Simulation summary

## (1 0 0)-oriented TiSnO<sub>4</sub> surface (space group I-4m2), 7.8 Å slab
AM05 results
ionization energy: 7.01 eV

## hafnia, slab model of the (001) surface, approx. thickness 10 Å, Se instead of the outermost O
r2SCAN results
ionization energy: 6.92 eV

## (0 0 1)-oriented silicon surface (space group C2/m), 11.0-Å-thick slab passivated with hydrogen
LDA results
ionization energy: 5.09 eV

## InGaSe<sub>2</sub> (space group P6<sub>3</sub>mc), isolated sheet, 1-layer
LDA results
remark: doubtful
ionization energy: 5.94 eV

## Mg2STe (space group Cm), (010) surface, 10.8 Å film
r2SCAN results
ionization energy: 5.89 eV

## (11-20)-oriented GaAlPSb surface (space group R3m), 8.3 Å slab
WC results
ionization energy: 5.05 eV

## (11-20)-oriented InGa<sub>3</sub>AlP<sub>5</sub> surface (space group R3m), 5.9 Å slab
PBEsol results
ionization energy: 5.43 eV

## InGaAlAs3 (space group Imm2), (010) surface, 10.4 Å film
LDA results
ionization energy: 5.11 eV

## HfSSe (space group P3m1), isolated sheet, number of layers: 5
PBE results
ionization energy: 5.67 eV

## (11-20)-oriented Mg<sub>2</sub>ZnO<sub>3</sub> surface (space group P-3m1), 6.0 Å slab
PBE+D3 results
ionization energy: 4.71 eV

## Cr2I2ClBr3, sheet
HSE06 results
remark: doubtful
ionization energy: 7.21 eV

## 3R-indium monoselenide, isolated sheet, number of layers: 2
PBE+D3(BJ) results
ionization energy: 5.63 eV

## Y2CoAgBi2 (space group R3m), (11-20) surface, 4.6 Å film
PBEsol results
ionization energy: 3.62 eV

## (1 1 0)-oriented 3C-silicon carbide surface, 6.2-Å-thick slab passivated with hydrogen
AM05 results
ionization energy: 5.05 eV

## orthorhombic tridymite (SiO2) (space group C2221), (110) surface, 8.7 Å film
HSE06@PBE results
ionization energy: 9.64 eV
expt.: SiO2 (amorphous): ionisation energy 9.4 eV

## (1 0 0)-oriented TiBrCl surface (space group P4/nmm), 4.6 Å slab
PBE results
ionization energy: 3.53 eV

## GaAlO3 (space group R-3), (0001) surface, 8.8 Å film
PBEsol results
ionization energy: 6.66 eV

## (0 1 0)-oriented SnSiO<sub>4</sub> surface (space group Cmmm), 6.4 Å slab
LDA results
ionization energy: 7.86 eV

## (11-20)-oriented HgZnSeTe surface (space group P3m1), 10.8 Å slab
SCAN results
ionization energy: 5.52 eV

## Sn<sub>2</sub>S<sub>3</sub>Se (space group Pmn2<sub>1</sub>), isolated sheet, number of layers: 2
HSE06@PBE results
remark: doubtful
ionization energy: 6.62 eV

## yttrium oxyiodide (space group P4/nmm), isolated sheet, 1-layer
LDA results
ionization energy: 6.46 eV

## (1 1 0)-oriented aluminum antimonide surface, 13.2 Å slab
SCAN results
ionization energy: 5.04 eV
expt.: ionisation energy 5.22 eV (single crystal, (110) face, 2e+17 carriers per cm³, 300 K, p-type, photoemission threshold)

## (0001)-oriented ilmenite magnesium titanate surface, 4.6 Å slab
PBEsol results
ionization energy: 5.02 eV

## sinoite (disilicon dinitride oxide), (0 1 0) face, 8.3 Å slab
PBE results
ionization energy: 6.53 eV